Task: estimate the ωB97M-V//r2SCAN+rVV10 result for the reaction O-H* + SiMe2(tBu)(NMe2) → O-SiMe2(tBu)* + HNMe2 (SiMe2(tBu)(NMe2) = (tert-butyl)(dimethylamino)dimethylsilane) on amorphous SiO2 with 4.1 OH per nm² (1.45 nm² cell) (remark: r2SCAN+rVV10 missed its lab check on barriers; a lower path may exist; one patch of a glass that a learned potential made; the slab has a lower form).
Answer: barrier height measured from the adsorbed state 0.70 eV and apparent barrier (transition state vs. separated reactants) -0.35 eV

Q: What does ωB97M-V with measured sublimation enthalpies and rev-vdW-DF2's formation energy of the solid give for the reaction Ti(CH3CH(CH3)O)4(g) + 3/2 [AlH(CH3)2]2(g) → Al3Ti(s) + 4 CH3C(CH3)O(g) + 3/4 C2H4(g) + 2 H2(g) + 9/2 CH4(g) (remark: this method missed its lab check)?
A: The Δ_rH(298 K) is 3.70 eV.